First-principles data

With HSE06 hybrid DFT, we obtain for FeAl$_2$VO$_6$ (R3, #146) a calculated least direct gap of 2.56 eV, a density of 4.60 g/cm³ and an energy above competing phases of 30 meV/atom.
Calculations on MnTaW6Se16 (Amm2) with r²SCAN+rVV10 yield a net moment of 0.00 μB per atom.
Calculations on stannite Cu$_2$ZnSiTe$_4$ (I$\bar{4}$2m, #121) with r2SCAN meta-GGA yield a net moment of 0.00 μB per atom.
Calculations on the (11-1) surface of Al2Ge2O7 (C2/c) with r2SCAN meta-GGA yield an ionization potential of 8.10 eV.